Simulation summary

DFT-r2SCAN run on Nb2AlC MAX phase finished: 300 K resistivity of 8-nm-wide square nanowires calculated with the r²SCAN functional = 20.6 μΩ-cm
DFT-r2SCAN run on Bi2ScInO6 (space group R3, no. 146) finished: formation enthalpy = -2.04 eV atom⁻¹